Simulation summary

According to MACE-MPA-0 (machine-learned potential), MnFe6Ni (P4/mmm, no. 123) (remark: without LO-TO splitting) has a top zone-centre optical mode of 262 cm⁻¹.